We ran r²SCAN molecular dynamics on one impact of a neutral 50 eV Ar atom on monolayer WSe2 (at normal incidence onto a 0 K slab, trajectory passing 1.12 Å from Se at the top and 1.16 Å from W 1.7 Å lower, depths measured from the host's highest atom, positive downward, negative above) (remark: one trajectory, not a mean) and found that its depth of the impinging particle after 23.7 fs of simulation time is -0.49 angstrom, its depth of the impinging particle after 30.3 fs of simulation time is 0.01 angstrom, its depth of the impinging particle after 90.8 fs of simulation time is 1.11 angstrom, its depth of the impinging particle after 173.2 fs of simulation time is -1.06 angstrom, its depth of the impinging particle after 243.8 fs of simulation time is -3.32 angstrom and its depth of the impinging particle after 300.1 fs of simulation time is -5.79 angstrom.
When ZrO2:Ti (12.5 cat%) in the monoclinic P21/c phase (in-plane cell vectors of the polar phase's (111) plane scaled by 0% biaxial strain, own orientation of lowest energy, one special quasi-random Zr28Ti4O64 cell) is calculated with HSE06 on r²SCAN+rVV10 geometries (remark: not checked against measurements; the monoclinic phase is strongly distorted), the relative energy with respect to the ferroelectric Pca2_1 film is -10.9 meV per formula unit.
We ran r²SCAN+rVV10 on the band of the O-H stretch of OH bonded to three Mg (9 modes per cell) at the reacting site before the step O-H* + Hf(NMe2)4 → O-Hf(NMe2)3* + HNMe2 on hydroxylated MgO(111), with 13.1 bridging OH per nm² (0.9 nm² cell) (remark: such values missed their lab check in r2SCAN+rVV10) and found that its harmonic freq. (intensity-weighted avg.) is 3904 cm⁻¹, its Morse-estimated fundamental ν01 is 3716 cm⁻¹ and its ω_harm (D in place of H) is 2842 cm⁻¹.
We ran optB88-vdW//rev-vdW-DF2 on the reaction IrO(MeCp)* → IrO* + (MeCp)* on Ir(100) (remark: this method puts whole depositions too far uphill; an adsorbate's ring lies on the surface, and has nearly left its metal) and found that its ΔE of reaction with adsorbates at infinite separation is -1.32 eV.
We ran binary-encounter-Bethe (BEB) theory on G0W0 levels//ωB97X-D3(BJ) on gaseous W(CO)5(OH2) (name: aquapentacarbonyltungsten) (remark: not checked against measurements) and found that its total electron-impact ionization cross section Q_ion(8 eV) is 0.194 Å², its total electron-impact ionization cross section Q_ion(10 eV) is 1.43 Å², its total electron-impact ionization cross section Q_ion(12 eV) is 2.55 Å², its total electron-impact ionization cross section Q_ion(15 eV) is 4.12 Å², its total electron-impact ionization cross section Q_ion(20 eV) is 8.67 Å² and its total electron-impact ionization cross section Q_ion(30 eV) is 16.0 Å².
We ran HSE06 on a C vacancy near the interface of SiO2 on the polar faces of 4H-SiC (model 3) (3.2 Å into the 4H-SiC from interface 2, the C face, (000-1), of 4H-SiC against SiO2, at a site bonded to 4 Si) (remark: one site in one model; a nearby site is lower; a lower state of another sort isn't counted; includes a wider rearrangement of the stack; the carrier is trapped on other atoms nearby; involves a charge that breaks a bond of the interface's own; this method missed its lab check) and found that its U_eff = E(q+1) + E(q−1) − 2E(q) at q = 0 is 1.89 eV.
When an extra Sn atom in silicon-rich hydrogenated amorphous silicon nitride (SiN:H) with 13% H (charge 0, mean over cells) is calculated with r²SCAN (remark: not checked against measurements; the glass is a bond-switching model; a lower path may be missing), the barrier to diffuse 10 Å from its lowest-energy site is 4.78 eV.
When a Pd(001) top electrode / P4mm PbTiO3(001) / SrO-terminated SrRuO3(001) bottom electrode stack under short-circuit conditions (17 cation planes thick, ending in TiO2, cubic perovskite SrRuO3 and fcc Pd strained to fit the film, abrupt single-domain model, polarized toward the top interface) is calculated with r²SCAN+rVV10 (remark: not checked against measurements; a band edge is near the Fermi level in r2SCAN+rVV10, so carriers may spill into the film), the zero-field P⊥ of the film-center structure is 43.3 μC cm⁻².
We ran rev-vdW-DF2 on the elementary step *CH3NH → *CH2NH + *H on tetragonal-phase MoSi2(110) with mixed Mo/Si termination (remark: not checked against measurements) and found that its ΔE of reaction with adsorbates at infinite separation is -0.04 eV.
When the reaction O-H* + O-Ni(iPr-amd)* → (O)2Ni* + HiPr-amd (later ligand exchange; following O-H* + Ni(iPr-amd)2 → O-Ni(iPr-amd)* + HiPr-amd; the grafted Ni is bonded to one O of the surface; iPr-amd = N,N'-diisopropylacetamidinato) on amorphous SiO2 with 4.1 OH per nm² (1.45 nm² cell) is calculated with transition-state theory on RPBE//r²SCAN+rVV10 (remark: r2SCAN+rVV10 missed its lab check on barriers; may be largely strain; one patch of a glass that a learned potential made; the products lie above the transition state), the log10 of the rate constant in s⁻¹ at 100 °C is 5.9, the log10 of the rate constant in s⁻¹ at 200 °C is 7.3, the log10 of the rate constant in s⁻¹ at 300 °C is 8.2 and the log10 of the rate constant in s⁻¹ at 400 °C is 8.9.
We ran dielectric-dependent r²SCAN hybrid on r²SCAN geometries on interstitial Cu at the Al core of the 30° Shockley partial in AlSb [F-43m] (Burgers vector 1/6⟨112⟩, line along ⟨110⟩, glide plane (111), core structure: glide set, with its core atoms paired along the line, one defect per 17.5 Å of line) (remark: the same calculation in r2SCAN missed its lab check in Si; includes the potential of a charged line, which depends on the cell) and found that its defect–dislocation binding energy for q = +1, positive for attraction is 0.49 eV.
When Cr at an interstitial site in zinc blende Si0.5Ge0.5 [F-43m] (an ordered alloy, charge +1, spin 5/2, about Td symmetry, nucleus: Cr with 4 Si at 2.51 Å and 6 Ge at 2.81 to 2.82 Å, part of the defect and with the most spin) is calculated with PBEsol on HSE06 geometries, the local spin population from Voronoi analysis is 3.544 electrons.